First-principles data

formula	functional	remark	formation energy [eV/atom]
amorphous Si88La12 oxynitride with 22% N	r2SCAN	a learned potential made the glass	-2.520
amorphous 56.1SiO2-20.9Sc2O3-18.7Al2O3-4.3Y2O3 (mol%)	r2SCAN	a learned potential made the glass	-3.239
amorphous La51Si36Al13 oxynitride with 20% N	r2SCAN	a learned potential made the glass	-2.965
amorphous 71SiO2-29Al2O3 (mol%)	r2SCAN	a learned potential made the glass	-2.976
a-Si0.56Mg0.44O0.95N0.407	r2SCAN	a learned potential made the glass	-2.324
a-Ge18Se65.6S16.4	r2SCAN+D3	a learned potential made the glass	-0.089
amorphous Si60Al34Y6 oxynitride with 33% N	r2SCAN	a learned potential made the glass	-2.341
a-Ge28Si15Se34.2Te22.8	r2SCAN+D3	a learned potential made the glass	-0.129
a-Al0.65Si0.35O1.137N0.359	r2SCAN	a learned potential made the glass	-2.532
amorphous 58.2SiO2-26.5MgO-5.8Ta2O5-9.5TiO2 (mol%)	r2SCAN	a learned potential made the glass	-2.944
a-Ta0.45Si0.41Mg0.14O1.199N0.591	r2SCAN	a learned potential made the glass	-2.235
amorphous 78.8SiO2-21.2Ta2O5 (mol%)	r2SCAN	a learned potential made the glass	-2.921